Crystal & Space group & Case & Method & Remark & Result \\
\hline
KCuTe (11$\bar{2}$0) & No. 194 & 8.8 Å film & HSE06 hybrid DFT & - & computed band-gap energy 2.51 eV \\
NbAu & P4/mmm & (110) surface, 6.0 Å film & r2SCAN meta-GGA & - & nearest-neighbor distance averaged over all atoms 2.808 Å; height difference between the highest and lowest nuclei in the film 3.981 Å; closest atom–atom distance 2.777 Å \\
CoPd$_{4}$Pt$_{4}$ & No. 8 & - & PET-OMat-S (machine-learned potential) & - & incompressibility 196 GPa \\
La$_{2}$Pt$_{3}$InGe$_{4}$ & No. 115 & neutral vacant Ge site (Va$_\text{Ge}$) (site 3 of 3), 30-atom cell & SG4 & - & average DOS within approximately ±0.4 eV of the Fermi level 0.419 states/eV per atom \\
ordered Ga$_{0.6}$Al$_{0.4}$P$_{0.4}$As$_{0.6}$ & No. 5 & substitutional Fe on the Ga site (Fe$_\text{Ga}$) (next to 3 As and 1 P), 1 in 9 & HSE06 hybrid DFT & - & ΔE$_{sub}$ 1.36 eV \\
NbVW$_{2}$ & No. 216 & - & r2SCAN meta-GGA & - & average DOS within approximately ±0.4 eV of the Fermi level 0.855 states/eV per atom \\
La$_{8}$As$_{3}$PSe$_{4}$ & No. 166 & neutral interstitial H atom (H$_\text{i}$), 32-atom cell, from the pure elements & r2SCAN meta-GGA & - & formation energy E$_{f}$ 0.00 eV \\
Nb$_{2}$Ru$_{3}$Ni$_{3}$Al$_{4}$ & No. 1 & neutral Ru on the Ni site (Ru$_\text{Ni}$) (site 2 of 3), 36-atom cell, from the pure elements & WC & doubtful: it includes the strain energy of another functional's geometry & formation energy E$_{f}$ -0.31 eV \\
Cs2Cd2SPo2 & C2/m & (010) surface, 7.1 Å film & HISS & doubtful: it includes the strain energy of another functional's geometry & surface energy per unit area 0.27 J m⁻² \\
MoW2ZrS6Te2 & Imm2 & - & r2SCAN meta-GGA & - & average DOS within approximately ±0.4 eV of the Fermi level 0.404 states/eV per atom \\
Bi2Sb2S3Te3 & - & neutral Bi-on-Te antisite (next to 2 Bi and 1 Sb) in a sheet, 20-atom cell & r2SCAN meta-GGA & doubtful: the moment doesn't fit the electron count, so bands are partly filled on this k-mesh & cell spin magnetic moment 0.557 μB; largest on-site spin moment 0.068 μB \\
Hf$_{2}$MoRu (110) & No. 123 & 11.4 Å film & DFT (PBEsol) & - & workfunction 4.33 eV \\
TiNb$_{2}$ (101) & No. 139 & 12.4 Å film & optB88-vdW & doubtful: it includes the strain energy of another functional's geometry & surface energy per unit area 2.18 J m⁻² \\
Sr2CuGa & R3m & (11-20) surface, 4.3 Å film & r2SCAN meta-GGA & - & surface energy per unit area 0.65 J m⁻² \\
FeCuBi$_{2}$O$_{6}$ & No. 146 & - & r2SCAN meta-GGA & not the ground state; doubtful & lattice parameter along the a axis 5.519 Å; unit-cell parameter c 13.66 Å \\
YSc$_{4}$In$_{2}$N$_{7}$ & No. 12 & substitutional Lu on the Sc site (Lu$_\text{Sc}$) (site 1 of 2), 25% Lu & HSE06 hybrid DFT & - & computed largest gap near E$_{F}$ 1.943 eV; computed energy separation between the highest filled and lowest empty states 1.943 eV \\